According to GGA-PBEsol, As_i in Si (defect charge of +1) (remark: from a small supercell, whose images affect the defect strongly) has an on-site force constant of As (softest direction) of 5.0 eV/Å², an on-site force constant of As (intermediate direction) of 8.7 eV/Å² and an on-site force constant of As (stiffest direction) of 13.1 eV/Å².

According to transition-state theory on r²SCAN+rVV10, the reaction Mo(C6H6)* + H2 → MoH(C6H6)* + H* (with that H on an atom that held the fragment, with further changes of bonds) on amorphous Si3N4 with 4.3 NH2 and 4.3 NH per nm², carrying the product of Mo(C6H6)2 → Mo(C6H6)* + C6H6 (A = 1.16 nm², P = 10 Pa) (remark: not checked against measurements; a lower path may exist; includes a rearrangement of the surface; its edge-sharing tetrahedra may be unusually reactive; one patch of a glass that a learned potential made; the adsorbed molecule has a nearly broken bond; the precursor's own reaction is doubtful; the slab has a lower form) has a Arrhenius activation energy of the reaction from the adsorbed state (250 °C) of 1.45 eV, a log10 of the prefactor of the reaction from the adsorbed state in s⁻¹ (250 °C) of 13.0, a log10 of the rate constant of the reaction from the adsorbed state in s⁻¹ (250 °C) of -1.0 and a log10 of the forward rate per site in s⁻¹, ignoring the reverse reaction (250 °C) of -10.2.